Calculated properties

r²SCAN gives Ba$_{2}$HfZrF$_{12}$ (C222) a mixing energy relative to BaZrF$_{6}$ and BaHfF$_{6}$ in the Cmme structure of 0.064 meV/atom.